Calculated properties

* C vacancy near the interface of SiO2 on 4H-SiC(1-100), on the 4H-SiC side, 5.6 Å from interface 1, site with 4 Si nearest neighbors: TASK (remark: one site in one model; a metastable level in HSE06; the same calculation in HSE06 missed its lab check) 0/-1 trap level above the valence band edge of 4H-SiC 2.45 eV